Computed values

Calculations on VCr2InB4 (Pmmm) with vdW-DF2 yield a computed E_gap of 0.00 eV.
With OFR2, we obtain for WMo₂TaO₈ (P2/m) ([100]–[001] shear strain: +2.25%) a computed E_gap of 0.00 eV.
With GGA-PBEsol, we obtain for V₂Re₇ (P3̄m1) (biaxially strained by -2.4% in the (0001) plane) a computed E_gap of 0.00 eV.
Calculations on TiZn₇ (R3̄m) (fixed MnZn₇ cell) with vdW-DF2 yield a computed E_gap of 0.00 eV.